Calculated properties

Q: What does DFT-r2SCAN give for Si on Y's site in cubic Y2O3 (space group Ia-3) (charge -1, C1 symmetry, local vibrational mode: the highest of 3)?
A: The fraction of the mode's kinetic energy localized on the defect's Si atom is 0.39, the fractional contribution to the mode's kinetic energy from the larger contributor of 2 oxygen atoms 1.70 Å from the defect's silicon is 0.27, the fractional contribution to the kinetic energy of the mode from one oxygen atom located 1.71 Å from the defect silicon is 0.15, the fraction of the mode's kinetic energy on an O atom 1.70 Å from the defect's Si (smaller fraction of 2 such atoms) is 0.09 and the angle between ⟨111⟩ and the displacement of the defect Si atom is 14 deg.

Task: estimate the r2SCAN-D4//ωB97X-D3(BJ) result for gaseous Co(NH2)2 (name: diamidocobalt) (remark: not checked against measurements).
Answer: vertical IE 7.81 eV, adiabatic ionisation energy 7.58 eV, adiabatic electron affinity EA_ad 1.02 eV and anion vertical electron detachment energy (VEDE) 1.22 eV